Calculated properties

With PBE, we obtain for Co1 Ge1 Ir1 Si1(1 0 0) (P2₁) (9.4 Å thick film) a mean nearest-neighbour (NN) spacing of 2.388 Å, a height difference between the highest and lowest nuclei in the film of 7.942 Å and a smallest interatomic separation of 2.349 Å.
With PBEsol, we obtain for a neutral Ni vacancy (V_Ni) in L11 NiCu (R3̄m) (32-atom supercell) (remark: doubtful) a density of states N(E) averaged over approximately EF ± 0.4 eV of 0.925 states/eV per atom.
With LDA, we obtain for a 2D sheet of Bi1 Ge1 Sb1 Te4 (R3m) (2-layer) (remark: doubtful) an electron work function of 5.37 eV.
With PET-OMat-S (machine-learned potential), we obtain for a neutral Li vacancy in wurtzite LiBr (P63mc) (36-atom cell, Li-rich) an E_f of 3.35 eV.